DFT results

r2SCAN+rVV10 run on Sn2CdO2Cl2 in C2/m, no. 12 finished: volume per atom = 21.1 Å3/atom
r²SCAN run on Nb5VN3 in Cm finished: formation enthalpy = -1.03 eV per atom